First-principles data

[r2SCAN-L] rhombohedral Na2TcI6 (R-3): average DOS within approximately ±0.4 eV of the Fermi level = 0.855 states/eV per atom
[MGGAC] cubic PdAl2 (Fm-3m): average DOS within approximately ±0.4 eV of the Fermi level = 0.370 states/eV per atom
[BEEF-vdW] orthorhombic TiCoGe (Pnma), Ge-site Ga (Ga_{Ge}), 1 in 8: average DOS within approximately ±0.4 eV of the Fermi level = 0.801 states/eV per atom
[DFT (PBEsol)] Pd7SnSb2 (I4/mmm), neutral Pd interstitial, 30-atom cell: average DOS within approximately ±0.4 eV of the Fermi level = 0.361 states/eV per atom
[r2SCAN-L] HfZrTaS6, S-site P (P_{S}) (next to 1 Hf and 2 Zr) in a sheet, 1 in 18 (remark: doubtful): average DOS within approximately ±0.4 eV of the Fermi level = 0.324 states/eV per atom
[HSE06 hybrid DFT] tetragonal Rh3CuAl2 (P4/mmm), neutral vacancy on the Rh sublattice (V_{Rh}) (8-fold site), 24-atom cell: average DOS within approximately ±0.4 eV of the Fermi level = 0.295 states/eV per atom
[r2SCAN meta-GGA] orthorhombic ordered WGe0.75Si1.25 (Amm2): average DOS within approximately ±0.4 eV of the Fermi level = 0.142 states/eV per atom
[r2SCAN+rVV10] trigonal PtSSe (P-3m1): average DOS within approximately ±0.4 eV of the Fermi level = 0.117 states/eV per atom
[HSE06 hybrid DFT] monoclinic SrRu2Ga5 (C2/m): average DOS within approximately ±0.4 eV of the Fermi level = 0.432 states/eV per atom
[r2SCAN meta-GGA] tetragonal Ni15PdPt16 (I4/mmm): average DOS within approximately ±0.4 eV of the Fermi level = 1.040 states/eV per atom, spin polarization near EF = -56.99 %, maximum spin magnetic moment on a single atom = 0.992 Bohr magnetons
[HISS] tetragonal ZrTi2PdO (I4/mcm), O-site C (C_{O}), 1 in 6: average DOS within approximately ±0.4 eV of the Fermi level = 0.552 states/eV per atom
[DFT (PBEsol)] 211 MAX phase Nb2AlC, Nb-site As (As_{Nb}), 1 in 16: average DOS within approximately ±0.4 eV of the Fermi level = 0.386 states/eV per atom
[HSEsol] tetragonal tungsten hemiboride (W2B) (I4/mcm), W-site Zn (Zn_{W}), 1 in 16: average DOS within approximately ±0.4 eV of the Fermi level = 0.373 states/eV per atom
[DFT (PBEsol)] HfNi2Si2 (I4/mmm), La substituting for Hf, 1 in 5: average DOS within approximately ±0.4 eV of the Fermi level = 0.583 states/eV per atom
[r2SCAN meta-GGA] tetragonal BaPt2Zn2 (I4/mmm), Ba-site Sr (Sr_{Ba}), 1 in 5: average DOS within approximately ±0.4 eV of the Fermi level = 0.343 states/eV per atom
[rVV10] Hf2CrIn (P4/mmm), neutral O interstitial, 32-atom cell: average DOS within approximately ±0.4 eV of the Fermi level = 0.704 states/eV per atom